Computed values

DFT (PBEsol) gives Ag diffusion along the Σ5 (310)[001] symmetric tilt grain boundary in fcc Cu (remark: the same calculation in r2SCAN missed its lab check; may depend on the cell's width) an energy barrier for Ag interstitial or interstitialcy migration along [001] of 1.30 eV and an energy barrier for Ag interstitial or interstitialcy migration along [1-30] of 1.38 eV.